Computed values

a-Al0.8Si0.2O1.37N0.15 on top of GaN by r2SCAN with hybrid band edges (remark: a learned potential made the glass; this method failed a lab check: barrier for electrons) -> conduction band offset (Al0.8Si0.2O1.37N0.15 relative to GaN) 2.946 eV
monolayer ZrS2 on Sb(0001) by r2SCAN+rVV10 with HSE06 band edges (remark: this method failed a lab check: a barrier's change between two contacts, against spectra) -> Schottky barrier to the conduction band 0.25 eV, Schottky barrier to the valence band 1.736 eV